First-principles data

When Zn2SnO4 (P4122), with 12.5% of Sn replaced by Mo (1.5 × 10^21 cm^-3) (periodic charge-neutral doping, pristine r2SCAN lattice constants, SOC not included) is calculated with HSE06 on r2SCAN geometries (remark: not checked against measurements), the projection of the CBM state onto Mo is 1.1 % and the energy of the minority-spin conduction band edge relative to the majority-spin edge is 0.016 eV.